Q: What does rev-vdW-DF2//r2SCAN+rVV10 give for tricarbonyl(trimethylenemethane)ruthenium adsorbed on a full inhibitor layer of butanal (bound by butanal → C4H7O* + ½ H2; 4.0 per nm²), less one molecule per cell, on bare W(110) (1.48 nm² cell) (remark: not checked against measurements; it binds more strongly between the inhibitors)?
A: The energy change on adsorption of the intact molecule (negative if bound) is -0.73 eV.

Q: What does r2SCAN with semicore states give for a Zn atom (bonded to 3 O at 1.85 to 1.89 Å) in low-density non-crystalline InGaZnO₄ (mass density 4.75 g/cm³) (no defects, quench #1) (remark: such values missed their lab check; a learned potential made the glass)?
A: The ⁶⁷Zn C_Q is 60.5 MHz.

Task: estimate the PBEsol ΔSCF on HSE06 geometries result for a Si atom (bonded to 2 O at 1.64 to 1.67 Å and 2 Si at 2.33 to 2.38 Å; 2.4 Å from the defect's centre; 0.8 Å into the Si from the interface) at a Si vacancy (charge -1; spin moment 1 μB; 1.0 Å into the Si from the interface) in a stack of SiO₂-covered Si(110) (remark: atoms' shifts narrowly missed their lab check; one small model of the interface; the frozen core made Si's shifts 12% too large in test molecules).
Answer: initial-state Si 2p CLS vs. the mean line of the defect-free Si interior 0.61 eV and final-state contribution to the Si 2p core-level shift relative to the mean line inside defect-free Si 0.63 eV

Q: What does ωB97M-V//ωB97X-D3(BJ) give for the gas-phase dissociative ionization e⁻ + GaMe(OEt) → Ga(OEt) + CH3⁺ + 2 e⁻ (remark: not checked against measurements)?
A: The E_th (thermochemical, 0 K) is 10.59 eV.

Q: What does r2SCAN+rVV10 give for a 6-atom Ru cluster on monolayer WS2 (lowest flat-lying form) (remark: the flat form isn't level)?
A: The min. d(Ru–Ru), intracluster is 2.46 angstrom, the shortest distance to a surface S atom is 2.16 angstrom, the overall charge state of the cluster from Bader charge analysis is 1.05 e, the Σm_Hirshfeld over the cluster atoms (spin only) is 1.6 μ_B and the energy to detach the cluster from the support with its shape held frozen (positive if bound) is 6.50 eV.

Task: estimate the r2SCAN+rVV10//rev-vdW-DF2 result for SiI₂CH₃* dissociation to SiICH₃* + I* at the (110) surface of molybdenum (remark: the same calculation in rev-vdW-DF2 missed its lab check; the saddle is mainly another motion than the bond's breaking; a reactant or product has no intact minimum; further bonds break past the saddle).
Answer: activation energy from the adsorbed reactant 0.08 eV

Task: estimate the r2SCAN result for an O atom (bonded to 4 Zn; 3.09 Å from the defect) at interstitial H (charge -1; as H on metal; nearest metals Zn at 1.6 Å, Zn at 1.7 Å, Zn at 2.2 Å, Zn at 2.8 Å and Zn at 3.2 Å) in gallium zinc oxide (amorphous, 1 Ga per 5 Zn) (remark: not checked against measurements; a learned potential made the glass; usually not the lowest form at this charge; includes a lasting rearrangement of the glass; without the cell's charged background, about 0.2 eV higher per unit of positive charge; with the core hole its sign may differ).
Answer: O 1s binding energy shift without final-state effects, relative to the O average in the defect-free film -0.12 eV and initial-state chemical shift of the O 1s XPS binding energy from the same atom's defect-free value 0.07 eV

Q: What does ωB97M-V/C-PCM//B3LYP-D4 give for the oxidative attack of H₂O₂ together with NH₃ on the Si–Si bond of the silicon model cluster SiH(SiH₃)₂-SiH₃ in water (microsolvated by 3 additional waters, 1 M etchant with its components preassociated, oxidation via a stepwise route) (remark: this method missed its lab check)?
A: The activation free energy at 25 °C (largest rise from the reactants or any earlier minimum) is 94.0 kJ mol⁻¹ and the per-bond log10 TST rate (rate in s⁻¹) for 1 M preassociated etchant at T = 25 °C is -3.7.

Q: What does r2SCAN+rVV10//rev-vdW-DF2 give for NHN* dissociation to NH* + N* at the (0001) surface of ruthenium (remark: the same calculation in rev-vdW-DF2 missed its lab check)?
A: The activation energy from the adsorbed reactant is 0.64 eV.

Q: What does transition-state theory on HSE06-D3(BJ)//r2SCAN+rVV10 give for the reaction N-H* + HfCpCl3 → N-Hf(C5H5)Cl2* + HCl (HfCpCl3 = trichloro(cyclopentadienyl)hafnium) on AlN(0001), with NH2 on three in four of the top Al atoms and NH3 on the rest (1.00 nm² cell, gas at 10 Pa) (remark: r2SCAN+rVV10 missed its lab check on sticking probabilities; the polar slab has an unscreened field)?
A: The E_a(from adsorbed state, 250 °C) in the Arrhenius rate law is 0.94 eV, the log10 of the rate constant from the adsorbed state in s⁻¹ at 250 °C is 1.5 and the decadic logarithm of the reaction probability per incident molecule at 250 °C is -9.9.

Task: estimate the r2SCAN result for an In atom (bonded to 6 O; 3.94 Å from the defect) at interstitial H (charge +1; as a hydroxyl; nearest metals Ga at 2.4 Å, Ga at 2.5 Å, Ga at 2.6 Å, Ga at 2.6 Å and In at 2.7 Å) in amorphous oxide with a metal composition of In:Ga:Zn = 1:4:1 (remark: not checked against measurements; a learned potential made the glass; without the cell's charged background, about 0.2 eV higher per unit of positive charge; with the core hole its sign may differ).
Answer: In 1s binding energy shift without final-state effects, relative to the In average in the defect-free film 0.07 eV and initial-state chemical shift of the In 1s XPS binding energy from the same atom's defect-free value 0.05 eV

Task: estimate the transition-state theory on rev-vdW-DF2//r2SCAN+rVV10 result for the reaction Ru(tmm)(CO)3 → Ru(tmm)(CO)2* + CO (Ru(tmm)(CO)3 = tricarbonyl(trimethylenemethane)ruthenium) at a full inhibitor layer of 3-hexyne (bound by hexyne + H* → C6H11*; 2.7 per nm²), less one molecule per cell, on amorphous MoO₃ with 4.1 OH/nm² (model of the native oxide on Mo) (lateral cell area 1.46 nm², under 10 Pa of gas) (remark: not checked against measurements; an unconfirmed saddle; one patch of a glass that a learned potential made; with estimated vibrations).
Answer: base-10 logarithm of the per-site net rate in s⁻¹ at 150 °C, assuming no competing reactions -17.1, base-10 logarithm of the per-site net rate in s⁻¹ at 250 °C, assuming no competing reactions -13.9 and base-10 logarithm of the per-site net rate in s⁻¹ at 350 °C, assuming no competing reactions -11.7

Task: estimate the r2SCAN result for Mn migration by the vacancy mechanism in MnP-type NiSi (Pnma) (path: the lowest for long-range travel, on Ni's site, paired with a vacancy of Ni) (remark: a rival form or path lies close; not checked against measurements).
Answer: ΔV_m (> 0 if the migration barrier rises under compression) 3.4 Å3, slope of migration energy vs. tensile biaxial strain in the (001) plane 1 meV/% and strain sensitivity of the diffusion (migration) barrier, ∂E_m/∂ε, uniaxial stress along [100], tension positive 36 meV/%

Q: What does ωB97M-V//PBE0-D3(BJ) give for the gas-phase reaction [Ga(OEt)]2 → 2 Ga(OEt) (remark: not checked against measurements)?
A: The Δ_dissH(298 K) is 124.2 kJ mol⁻¹, the ΔG_rxn at 298 K and 1 bar is 69 kJ mol⁻¹, the ΔG_rxn at 500 K and 1 bar is 30 kJ mol⁻¹ and the ΔG_rxn at 700 K and 1 bar is -7 kJ mol⁻¹.

Q: What does PBEsol give for SrTiO₃ (perovskite, 8 f.u. cell, 4 La in place of Sr, 4 Ga in place of Ti) (one special quasirandom structure, stress-free geometry, space group P1, pseudocubic a ≤ b ≤ c, mechanically clamped single domain at 0 K) (remark: the same calculation in r2SCAN+rVV10 missed its lab check; the cell is polar, so this may be a frozen ferroelectric's response; omits the quantum motion that keeps real SrTiO3 non-polar)?
A: The dielectric constant along a between fields of ±1 MV/cm is 63.5, the ΔP_a at E = 1 MV/cm (stiffer polarity) is 5.39 μC/cm2, the energy storage density (ESD) at 1 MV/cm in the stiffer of the ±a directions is 2.55 J/cm³, the electric-field-induced polarisation at 1 MV/cm along the softer of the ±a directions is 5.67 μC/cm2 and the ESD at 1 MV/cm along a (softer bias polarity) is 2.70 J/cm³.

Q: What does r2SCAN with HSE06 band edges give for substitutional Pt in diamond (C) (remark: such peaks were too low in GaN)?
A: The luminescence band maximum for radiative capture of an electron by the defect with charge +1 is 2.36 eV.

Q: What does ωB97M-V//ωB97X-D3(BJ) give for the gas-phase dissociation SnCl2(AsH3)⁺ → SnCl(AsH3) + Cl⁺ (remark: not checked against measurements)?
A: The energy of dissociation at 0 K is 8.23 eV.

Q: What does ωB97M-V//ωB97X-D3(BJ) give for the gas-phase dissociation Si(GeH3)(OMe)3⁺ → Si(GeH3)(OMe)2 + OCH3⁺ (rearranged) (remark: not checked against measurements)?
A: The energy of dissociation at 0 K is 3.72 eV.

Task: estimate the HSE06 on r2SCAN geometries result for an H atom (neighbours In at 1.82 Å (which has 5 O), In at 2.06 Å (5 O); nearest O at 2.54 and 2.63 Å) at interstitial H (charge -1; as H on metal; nearest metals In at 1.8 Å, In at 2.1 Å, Ga at 3.3 Å, Zn at 3.4 Å and In at 3.6 Å) in amorphous oxide with a metal composition of In:Ga:Zn = 2:2:1 (remark: such values missed their lab check, which had only other elements; a learned potential made the glass; usually not the lowest form at this charge).
Answer: quadrupolar coupling C_Q(²H) 0.049 MHz and electric field gradient asymmetry parameter 0.49

Task: estimate the r2SCAN+rVV10 result for wurtzite GaN with Zn on 16.7% of the cation sites and Si on 16.7% of the cation sites (stress-free, one quasi-random Ga32Zn8Si8N48 cell) (remark: not checked against measurements).
Answer: unit-cell edge length a 3.148 angstrom and c 5.127 angstrom

Q: What does PBEsol ΔSCF on HSE06 geometries give for an O atom (bonded to 4 Hf at 2.12 to 2.63 Å; 2.6 Å from the defect's centre; 2.6 Å into the monoclinic HfO2 from the interface) at an O vacancy (charge -1; spin moment 1 μB; 1.5 Å into the monoclinic HfO2 from the interface) in a stack of monoclinic HfO2(001) on amorphous SiO2 (remark: atoms' shifts narrowly missed their lab check; one small model of the interface; the mean of any spin-split line)?
A: The XPS binding-energy shift of O 1s from the same atom's defect-free value is -0.30 eV.

Q: What does PBE0-D3(BJ) give for gaseous Ge(OiPr)2?
A: The shortest Ge–O bond distance between the central atom and a ligand is 1.768 angstrom, the upper end of the range of central Ge to ligand O distances is 1.793 angstrom, the intrinsic atomic orbital charge on the central Ge is 0.81 e and the Bader charge of the central Ge atom is 1.26 e.

Q: What does r2SCAN+rVV10 give for BCl₃ adsorbed on amorphous Al₂O₃ with 7.2 F per nm² (adsorbed without dissociation, 0.90/nm²) (remark: partly dissociated, with a bond stretched by over 18%; one small patch, and a learned potential made the glass; the surface is metastable, as it has a lower form; at best metastable, as a reacted form is lower in r2SCAN+rVV10; a bond of the surface opens)?
A: The shortest interfacial Cl-Al bond, adsorbate Cl to substrate Al is 2.25 angstrom, the shortest interfacial B-O bond, adsorbate B to substrate O is 1.41 angstrom and the largest B-Cl bond length change upon adsorption is 0.341 angstrom.

Task: estimate the HSE06 on r2SCAN geometries result for an O atom (bonded to 2 In and 2 Zn; 3.81 Å from the defect) at interstitial H (charge +1; as a hydroxyl; nearest metals Zn at 2.5 Å, In at 2.6 Å, In at 2.7 Å, In at 2.9 Å and In at 3.2 Å) in amorphous oxide with a metal composition of In:Ga:Zn = 2:1:1 (remark: such values missed their lab check; a learned potential made the glass).
Answer: C_Q (e²qQ/h) of ¹⁷O 2.58 MHz

Task: estimate the r2SCAN+rVV10 result for a 5-layer stack of MoS2 in AbA BcB CaC BcB CaC stacking (stacking sequence read from the bottom up, capital letters denote anions).
Answer: lattice constant (fixed at the monolayer value) 3.171 angstrom, ΔV (top vacuum − bottom vacuum) -110.8 mV and vertical 2D polarization (up is positive) -0.981 pC/m

Task: estimate the r2SCAN result for wurtzite GaN doped with 33.3% Gd on the cation sites ((0001) film, ε_xx = ε_yy = +3%, single SQS cell (Ga₃₂Gd₁₆N₄₈), single ferroelectric domain) (remark: the same calculation in r2SCAN+rVV10 missed its lab check).
Answer: effective piezoelectric coefficient d33,f of a clamped film along the film normal 9.62 pm/V

Q: What does ωB97M-V//r2SCAN+rVV10 give for Ta(NtBu)(NEt2)3 adsorbed on Si0.5Ge0.5(100)-(2×1), with one H on each dimer atom (coverage 0.41 per nm², intact) (remark: not checked against measurements; one random arrangement of the alloy)?
A: The E_slab+ads − E_slab − E_ads,free is -1.00 eV.

Task: estimate the rev-vdW-DF2 result for the reaction Mo(N(CH3)2)2(NH)* → Mo(N(CH3)2)2N* + H* on Mo/N-terminated β-Mo2N(001) (remark: this method missed its lab check).
Answer: activation energy from the adsorbed reactant 0.65 eV

Task: estimate the r2SCAN result for an N dangling bond (backed by two Si) with added H near the interface of Si3N4 on Si(001) (4.2 Å into the amorphous Si3N4 from interface 2) (remark: one site in one model; a lower structure may be missing; not checked against measurements).
Answer: H binding energy with respect to the isolated atom, Fermi energy at the valence-band edge of Si (positive if binding is favourable) 4.18 eV, E_b vs. free H atom (E_F at Si midgap, positive if bound) 3.80 eV and hydrogen binding energy referenced to the free atom for a Fermi level at the silicon conduction band edge (positive when bound) 3.42 eV

Q: What does binary-encounter-Bethe (BEB) theory on Hartree-Fock orbitals with an ωB97M-V threshold give for gaseous TeH(NCO) (name: hydrido(isocyanato)tellurium) (remark: not checked against measurements)?
A: The rate coefficient for ionization by electron impact (Maxwell–Boltzmann distribution, k_BT_e = 2 eV) is 3.9e-16 m³/s, the rate coefficient for ionization by electron impact (Maxwell–Boltzmann distribution, k_BT_e = 3 eV) is 2.6e-15 m³/s, the rate coefficient for ionization by electron impact (Maxwell–Boltzmann distribution, k_BT_e = 5 eV) is 1.4e-14 m³/s and the rate coefficient for ionization by electron impact (Maxwell–Boltzmann distribution, k_BT_e = 10 eV) is 6.7e-14 m³/s.

Q: What does HSE06 (relaxed in HSE06) give for a N₂_i molecule in a-In-Ga-Zn-O at an In:Ga:Zn atomic ratio of 3:2:1 (relative to N₂ gas with E_F at the conduction band minimum, for a void-adjacent site whose q = 0 configuration is N₂ bound end-on to Zn at 2.43 Å, distal N not metal-bound) (remark: a learned potential made the glass; not checked against measurements; without dispersion; one site in one model)?
A: The E_form, charge state 0 is 1.57 eV.

Q: What does r2SCAN+rVV10 give for a 3-layer stack of BN in Ab Bc Ca stacking (anions in capital letters, lowest plane first, gate-doped equally from both sides, carrier distribution at 300 K, atoms not allowed to move, steps give the vacuum over the slab relative to that under it, both extrapolated to the plane equidistant from the topmost and bottommost atoms) (remark: this method missed its lab check)?
A: The ΔV at n_h = 3×10¹³ cm⁻² is 17.5 mV, the ΔV at n_h = 1×10¹³ cm⁻² is 84.0 mV, the ΔV at n_h = 0.3×10¹³ cm⁻² is 180.2 mV and the potential step at charge neutrality is 237.6 mV.